Task: estimate the harmonic transition-state theory on rev-vdW-DF2 result for the H-loss step CH₃CCHCCH₂* → CH₃CCHCCH* + H* on the ScSi(010) slab (Sc/Si-terminated, bulk cell edges c < a < b) (remark: this method missed its lab check on barriers).
Answer: lg(k_fwd/s⁻¹) at 200 °C 4.7, lg(k_fwd/s⁻¹) at 300 °C 6.2, lg(k_fwd/s⁻¹) at 400 °C 7.4 and log10 of the backward rate constant in site⁻¹ s⁻¹ at 300 °C and unit coverages 5.9

Task: estimate the r2SCAN+rVV10 result for one Co adatom on strained Au(111) (εxx = εyy = +1.5%) (remark: this method missed its lab check on metal adatoms).
Answer: adatom binding energy relative to the free atom (negative = bound) -3.221 eV

Q: What does transition-state theory on rev-vdW-DF2 on r2SCAN+rVV10 geometries give for one NO molecule in Si₂₇C₁₈O₄₅H₅₄ model of porous organosilicate glass (SiCOH) with two methyls for every three silicon atoms (remark: not checked against measurements; the glass is a bond-switching model; the search can miss sites where the gas takes an electron or reacts; uncertain by an order of magnitude or more; a real film may be far more permeable; in some cells the top is approximate, as no saddle converged, or a lower path may be missing)?
A: The log10 permeability in mol/(m s Pa) at 25 °C (dilute-gas limit, median of 5 cells) is -11.3, the log10 permeability in mol/(m s Pa) at 200 °C (dilute-gas limit, median of 5 cells) is -11.9 and the log10 permeability in mol/(m s Pa) at 400 °C (dilute-gas limit, median of 5 cells) is -12.1.

Q: What does LAK on r2SCAN geometries give for an O atom (bonded to 1 In and 2 Ga at 1.83 to 2.12 Å) (the lower in coupling of 2 such) in amorphous In-Ga oxide (In:Ga = 1:2) (defect-free, quenched sample 8) (remark: such values missed their lab check; a learned potential made the glass)?
A: The ¹⁷O quadrupole coupling constant (C_Q) is 5.19 MHz.

Task: estimate the r2SCAN+rVV10//rev-vdW-DF2 result for HCOOH* + I* → HCOO* + HI* over Mo(110) at an I precoverage of 5.3 per nm² (periodic surface cell of 1.12 square nanometres) (remark: not checked against measurements; the layer rearranges into a higher form than its reference, and a lower one may exist).
Answer: reaction energy E_rxn, non-interacting separate adsorbates 0.85 eV

Task: estimate the DFT-r2SCAN result for polar orthorhombic (Pca21) HfO2 with Gd on 6.25% of the cation sites and compensating vacancies on 1.56% of the O sites (clamped to the polar phase's (001) plane at 0% biaxial strain, in its own lowest orientation, one quasi-random Hf30Gd2O63 cell) (remark: not checked against measurements).
Answer: minimum pseudocubic lattice parameter 5.049 angstrom, intermediate pseudocubic lattice parameter 5.092 angstrom and longest pseudocubic lattice parameter 5.267 angstrom

Q: What does r2SCAN+rVV10 on r2SCAN geometries give for one impact of a neutral 50 eV Ar atom on bare Cu(111) slab (θi = 30° from the normal, impact parameters b1 = 0.53 Å and b2 = 1.92 Å (both top-layer Cu), Ts = 0 K, at F_max on the projectile) (remark: not checked against measurements; one trajectory, not a mean)?
A: The potential energy with respect to the substrate at rest and the projectile at infinite separation is 28.20 eV.

Q: What does HISS give for a substitutional Cd impurity at the Ga site paired with a Ga vacancy in wurtzite GaN (spin-polarized, total moment 2 μB at charge state -2 and 1 μB at charge state -3) (remark: the pair isn't bound at some charges)?
A: The mass-weighted displacement ΔQ between charge states -2 and -3 is 1.75 amu^½ Å and the maximum ionic displacement between the -2 and -3 charge states is 0.11 angstrom.

Task: estimate the DFT-r2SCAN result for an O atom (bonded to 1 In and 3 Zn; 3.62 Å from the defect) at an O vacancy (charge 0; the missing O was bonded to 3 In and 2 Zn; nearest metals Zn at 1.6 Å, In at 1.9 Å, In at 2.4 Å, Zn at 2.4 Å and In at 2.7 Å) in amorphous In-Zn-O with In:Zn = 1:2 (remark: not checked against measurements; a learned potential made the glass; includes a lasting rearrangement of the glass; with the core hole its sign may differ).
Answer: initial-state oxygen 1s core-electron binding energy minus its mean value in the film without defects -0.12 eV and O 1s binding energy shift in the initial-state approximation, relative to the same atom without the defect -0.19 eV

Task: estimate the HSE06 + transition-state theory with a kT/h prefactor result for a C DB with three Si nearest neighbours near the interface of SiO₂/4H-SiC, polar faces (0.8 Å into the 4H-SiC from interface 2, the C face, (000-1), of 4H-SiC against SiO2, total charge +1, reaction: C-H → bare C + H in a nearby bond) (remark: one path at one site in one model; the products have a lower arrangement; this method missed its lab check).
Answer: zero-point-corrected log10 of the reverse reaction rate in s⁻¹ at 125 °C 6.6 and zero-point-corrected log10 of the reverse reaction rate in s⁻¹ at 400 °C 9.4

Task: estimate the r2SCAN with half a core hole result for an O atom (neighbours Ga at 1.83 Å (which has 4 O), Zn at 1.99 Å (4 O), In at 2.18 Å (6 O)) in amorphous In-Ga-Zn oxide (In:Ga:Zn = 2:2:1) (defect-free, quenched sample 8, 1 eV broadening, energy scale calibrated to ZnO's measured peak) (remark: not checked against measurements; a learned potential made the glass).
Answer: O K-edge absorption cross section at the 1st of 2 peaks 0.95 Mb and O K-edge XAS peak cross-section (peak 2 of 2) 1.12 Mb

Task: estimate the RPBE result for zirconium diffusion in bulk face-centered cubic aluminum (remark: the same calculation in r2SCAN missed its lab check).
Answer: ΔE_sub of Zr relative to the most stable Zr state there 0.00 eV and energy of substitutional Zr paired with an Al-site vacancy, relative to the lowest-energy Zr state there 0.54 eV

Task: estimate the DFT-HSE06 result for interstitial vanadium in zinc-blende Si₀.₅Ge₀.₅ (an ordered alloy, charge +1, spin 2, about Td symmetry, nucleus: Si with 4 Ge at 2.40 Å, 6.06 Å from the atom with the most spin, mean of 12 alike) (remark: the ground state is unsure; a mean over unlike nuclei or directions).
Answer: integrated spin magnetization in the atom's Voronoi volume 0.005 electrons and p-orbital spin population in the atom's PAW sphere 0.002 electrons

Q: What does transition-state theory with Eckart tunneling on ωB97M-V//ωB97X-D3(BJ) give for the gas-phase abstraction TaH3Cp2 + CH3 → TaH2Cp2 + CH4 (remark: not checked against measurements; strong spin-orbit coupling is left out)?
A: The log₁₀ of the rate coefficient in cm³ molecule⁻¹ s⁻¹ at 100 °C in the high-pressure limit is -14.0, the log₁₀ of the rate coefficient in cm³ molecule⁻¹ s⁻¹ at 200 °C in the high-pressure limit is -13.7, the log₁₀ of the rate coefficient in cm³ molecule⁻¹ s⁻¹ at 300 °C in the high-pressure limit is -13.5 and the log₁₀ of the rate coefficient in cm³ molecule⁻¹ s⁻¹ at 400 °C in the high-pressure limit is -13.3.

Task: estimate the LAK + Landauer transport result for Mg at the grain boundary of a Σ7 (321)[-111] symmetric tilt bicrystal of fcc Rh (taking the place of rhodium atoms, 1.23 solute atoms per square nanometre) (remark: the same calculation in r2SCAN missed its lab check on pure metals' clean boundaries; may not be converged).
Answer: change in specific resistance relative to the clean grain boundary 0.032 fΩ m², AR 0.526 fΩ m², average reflection probability R 55.1 % and specific Landauer conductance (per unit area) 1.046 ×10¹⁵ S/m²

Task: estimate the HSE06 (relaxed in HSE06) result for interstitial H in non-crystalline In-Mg oxide of metal ratio In:Mg = 5:1 (mean over sites, EF = Ec, versus ½H₂) (remark: a learned potential made the glass; not checked against measurements; some of its traps are shallow in r2SCAN, and may ionise in a larger cell).
Answer: defect formation energy E^f[X^q] for q = -1 0.95 eV

Task: estimate the RPBE + transition-state theory with a kT/h prefactor result for near-interfacial V_O in an amorphous La₂O₃/SiO₂ bilayer, both layers amorphous (5.9 Å into the amorphous SiO2 from interface 1, total charge 0, reaction: Si-Si + HF → Si-F + H-Si) (remark: one path at one site in one model; an end point may not be fully relaxed; not checked against measurements).
Answer: log10(kf/s⁻¹) with zero-point energy correction at 125 °C 2.6, log10(kf/s⁻¹) with zero-point energy correction at 400 °C 7.1, zero-point-corrected log10 of the reverse reaction rate in s⁻¹ at 125 °C -17.8 and zero-point-corrected log10 of the reverse reaction rate in s⁻¹ at 400 °C -5.0

Task: estimate the LDA on r2SCAN+rVV10 geometries result for a zero-bias junction of w-Al₀.₆₇Sc₀.₃₃N(0001) with Ti-terminated TiN(111) on both sides (8 cation planes thick, ordered alloy with zigzag chains of the rarer cation, rock-salt TiN strained to fit the film, single domain, with 1/3 F added for each outermost cation at its top interface, polarized away from the top interface) (remark: the same calculation in HSE06 missed its lab check; the electrode is strained by up to 5.6%; an interface reacted; a band edge is near the Fermi level in r2SCAN+rVV10, so carriers may spill into the film).
Answer: Schottky barrier for electrons ΦBn (P away from the contact) 0.07 eV, conduction-band offset from the electrode Fermi level (P toward the interface) 1.47 eV, Schottky barrier for holes ΦBp (P away from the contact) 2.69 eV and φBp at the interface where P points from the film into the electrode 1.29 eV

Q: What does harmonic transition-state theory on RPBE//rev-vdW-DF2 give for the elementary step Al(CH₃CH(CH₂)CH₃)3* + RuCl₂(CO)₃* → Al(CH₃CH(CH₂)CH₃)3Cl* + RuCl(CO)₃* on RuAl(110) with mixed Al/Ru termination (remark: close to its periodic image, so may depend on the cell's size; a much lower path may exist; only an estimate, as no saddle converged)?
A: The base-10 logarithm of the per-site forward rate constant in s⁻¹ at 200 °C and unit coverages is -17.1, the base-10 logarithm of the per-site forward rate constant in s⁻¹ at 300 °C and unit coverages is -11.7, the base-10 logarithm of the per-site forward rate constant in s⁻¹ at 400 °C and unit coverages is -7.9 and the log10 of the backward rate constant in site⁻¹ s⁻¹ at 300 °C and unit coverages is -11.1.

Task: estimate the DFT-HSE06 result for a substitutional O impurity at the N site paired with a substitutional S impurity at the N site in cubic BN (charge +1, spin 1/2, about Cs symmetry, nucleus: B with 3 N at 1.53 to 1.54 Å and 1 S at 1.79 Å, 2.95 Å from the atom with the most spin, mean of 2 alike) (remark: this charge is never the stable one; in a test radical the isotropic part was over 25% off the all-electron value).
Answer: smallest-magnitude principal value of the ¹¹B hyperfine tensor 4.49 MHz, intermediate-magnitude principal value of A(¹¹B) 5.22 MHz, ¹¹B hyperfine tensor eigenvalue of largest magnitude 9.86 MHz and core-polarization contribution to the ¹¹B isotropic hyperfine coupling constant -1.83 MHz

Task: estimate the DFT-r2SCAN result for an extra C atom in amorphous Ti35Al15N50 (in one cell, at the most stable site, with nearby atoms Ti 2.04, Al 2.07, Ti 2.13, Ti 2.14, Ti 2.24, Ti 2.25 Å away) (remark: a most stable site has a host atom moved to another place, and a lower one may have been missed; a learned potential made the glass).
Answer: Bader atomic charge q(C) -2.25 e, approximate V̄_C per atom 1.8 Å3 and max. displacement u_max of the host atoms (reached by N) 2.59 angstrom

Q: What does HSE06 (relaxed in HSE06) give for fluorine substituting for oxygen in amorphous indium gallium zinc oxide (In:Ga:Zn = 1:3:2) (mean over sites, EF = E_CBM, vs. ½F₂ and ½O₂) (remark: a learned potential made the glass; not checked against measurements)?
A: The defect formation energy E^f[X^q] for q = +1 is -0.25 eV.

Task: estimate the DFT-r2SCAN result for W-doped InGaZnO₄ (R3m, 4% of Zn sites, 4.9×10²⁰ cm⁻³) (Ga and Zn each in their own layers, supercell of neutral dopants, lattice constants from undoped r2SCAN, 3m dopant site, SOC not included) (remark: the same calculation in HSE06 missed its lab check).
Answer: m*_opt ∥ c (undoped host, rigid bands, same n) 0.424 m_0 and conductivity effective mass perpendicular to c (pristine host, rigid-band model, same electron density) 0.411 m_0

Q: What does DFT (LDA) give for t-phase ZrO₂ (P42/nmc) doped with 6.25% Y (cation-site basis) and 3.12% Cl (anion-site basis) (fully relaxed Zr₃₀Y₂O₆₂Cl₂ supercell, one special quasi-random structure) (remark: the same calculation in r2SCAN+rVV10 missed its lab check; linear only in small fields)?
A: The tr(ε^S)/3 (static, relative) is 48.9, the lowest principal clamped static permittivity ε^S is 20.7, the intermediate principal value of the clamped static dielectric tensor is 52.0 and the largest principal static dielectric constant at fixed strain is 74.1.

Task: estimate the DFT-HSE06 result for a substitutional Re impurity at the Si site in β-Si₃N₄ (P6₃/m) (charge +1, spin 1, about Cs symmetry, nucleus: Si with 4 N at 1.71 to 1.74 Å, 3.01 Å from the atom with the most spin, mean of 2 alike).
Answer: integrated spin magnetization in the atom's Voronoi volume 0.014 electrons, l = 0 projected spin population in the atom's PAW sphere 0.002 electrons, p-orbital spin population in the atom's PAW sphere 0.006 electrons and atomic d spin population ρd (PAW sphere) 0.003 electrons

Task: estimate the harmonic transition-state theory on optB88-vdW//rev-vdW-DF2 result for the fragmentation SiH₃SiHSiH₃(a) → SiH₃SiH(a) + SiH₃(a) on (210)-oriented TiSi with silicon termination (axis convention b < c < a) (remark: the same calculation in rev-vdW-DF2 missed its lab check on barriers; an adsorbate has partly split).
Answer: lg(k_fwd/s⁻¹) at 200 °C 7.7, lg(k_fwd/s⁻¹) at 300 °C 8.6 and lg(k_fwd/s⁻¹) at 400 °C 9.2

Task: estimate the HSE06 on r2SCAN geometries result for Ir interstitial in a-Si₄O₅N₂ (charge state q = 0, arithmetic mean over cells) (remark: not checked against measurements; a learned potential made the glass).
Answer: migration barrier over 10 Å from the lowest-energy site 3.86 eV

Task: estimate the PBE0-D3(BJ)/SMD//B3LYP-D4 with no outer waters result for the aqueous equilibrium [WO(OH)3(H2O)2] + C6H8O7 ⇌ [WO(C6H6O7)(OH)(H2O)] + 3 H2O (ligand, in any protonation state: citrate) (remark: not checked against measurements, and ωB97M-V/SMD's mean absolute error on binding constants is 9.3 log units).
Answer: decimal logarithm of the equilibrium constant K at 25 °C 9.2

Task: estimate the rev-vdW-DF2//r2SCAN+rVV10 result for the reaction H2(g) → H* + H* (dissociative adsorption) at the two atoms of one dimer (bare As and bare As) on c(4×4)β reconstruction of clean AlAs(001) (site: central dimer of a block, cell area: 1.28 nm²) (remark: not checked against measurements; other bonds change too).
Answer: energy change on going from the separated reactants to the product 1.23 eV

Task: estimate the r2SCAN+rVV10 result for the reaction P-O + HBr → P-Br + H-O of one molecule with one P-O bond in phosphosilicate glass (PSG) with P:Si = 1:8 (Si₃₂P₄O₇₄ model) (one scissile bond of 1.6 Å selected for a low-lying transition state, with 4 O around the target P and 2 P around the leaving O, whose other bond is at 133° to it) (remark: this method missed its lab check on reaction energies; the glass is a bond-switching model).
Answer: ΔGr (T = 25 °C, pi = 1 bar for every gas) 1.42 eV, ΔGr (T = 400 °C, pi = 1 bar for every gas) 2.03 eV and ΔGr (T = 900 °C, pi = 1 bar for every gas) 2.81 eV

Q: What does transition-state theory on HSE06-D3(BJ)//r2SCAN+rVV10 give for the reaction O-InEt2* + O3 → O-InEt(OOOEt)* (oxidant's insertion; following O-H* + InEt3 → O-InEt2* + C2H6; the grafted In is bonded to one O and one OH of the surface) on alpha-cristobalite SiO₂ (101) surface, single silanol coverage 4.9 /nm² (1.63 nm² simulation cell) (remark: not checked against measurements; an electron probably moves on adsorption; its electronic state is in doubt; one determinant describes ozone poorly; the surface has already gained unpaired spins)?
A: The log10[k(100 °C)/s⁻¹], starting from the adsorbed state is 8.6, the log10[k(200 °C)/s⁻¹], starting from the adsorbed state is 9.3, the log10[k(300 °C)/s⁻¹], starting from the adsorbed state is 9.8 and the log10[k(400 °C)/s⁻¹], starting from the adsorbed state is 10.2.

Q: What does B3LYP-D4/C-PCM with 12 explicit outer waters give for the aqueous [Au(C₂H₃N₃)₂(H₂O)₂]³⁺ ion (square planar, singlet, ligand bound by 2 ring N, protonated at ring N ×2; ligand, in any protonation state: 1,2,4-triazole)?
A: The dav(Au–N_ring) is 2.001 angstrom, the average Au–Ow bond distance is 2.010 angstrom, the count of donated hydrogen bonds to outer-sphere water is 6 and the number of H-bonds accepted from outer-shell waters is 2.